First-principles data

Crystal & Space group & System & Theory & Remark & net spin magnetic moment per cell [Bohr magnetons] & Maximum local spin moment [Bohr magnetons] \\
\hline
TiO2-II & - & Mn incorporated on the Ti sublattice, 1 out of 8 & LDA & - & 3 & 2.822 \\
ordered In0.5Al0.5N & Pmn2_1 & neutral native N interstitial, 32-atom simulation cell & r2SCAN+D4 & - & 1 & 0.339 \\
ordered Ga0.75Al0.25P & I2_12_12_1 & neutral vacancy on the P sublattice (next to 4 Ga), 32-atom simulation cell & PBEsol+D3(BJ) & doubtful: the moment doesn't fit the electron count, so bands are partly filled on this k-mesh & 0.880 & 0.077 \\
CaF2 & P-62m & neutral vacancy on the F sublattice (11-fold site), 54-atom simulation cell & r²SCAN & - & 1 & 0.032 \\
Rb2CuVS4 & Fddd & Mo incorporated on the vanadium sublattice, 1 out of 4 & r2SCAN+rVV10 & - & 1 & 0.612 \\
TiBr2 & - & vanadium incorporated on the Ti sublattice in a sheet, 12.5% V-doped & r²SCAN & - & 1 & 1.820 \\
scheelite-type BaWO4 & - & Ru incorporated on the W sublattice, 10% Ru-doped & TASK & - & 2 & 1.146 \\
PuNTe & P4/nmm & neutral vacancy on the N sublattice, 24-atom simulation cell & HSE06+D3(BJ) & - & 30.34 & 3.737 \\
chalcopyrite-type CuPN2 & - & Se incorporated on the N sublattice, 1 out of 20 & GGA-PBEsol & - & 0.926 & 0.170 \\
CsLiMnTe2 & I-4m2 & Ga incorporated on the Mn sublattice, 1 out of 5 & r2SCAN+rVV10 & not the ground state & 19 & 4.473 \\
NbV2Al & Fm-3m & W incorporated on the Nb sublattice, 1 out of 8 & r²SCAN & doubtful: the moment doesn't fit the electron count, so bands are partly filled on this k-mesh & 0.853 & 2.036 \\
Ca3Mn2O7 & Cmc21 & Cl substituting for O (site 3 of 4), 1 in 28 & LDA & not the ground state & 25 & 3.034 \\